First-principles data

r2SCAN+rVV10 run on single Ag atom adsorbed on graphene finished: nearest-neighbour distance to C at the saddle point for the most facile hop = 2.87 Å, height h at the TS of the most favorable hop, above the top atom of the clean surface = 2.81 Å, atoms-in-molecules (AIM) charge at the saddle point of the minimum-barrier hop = 0.02 e, absolute value of the Hirshfeld-projected spin moment on the adatom, easiest-hop TS = 0.86 Bohr magnetons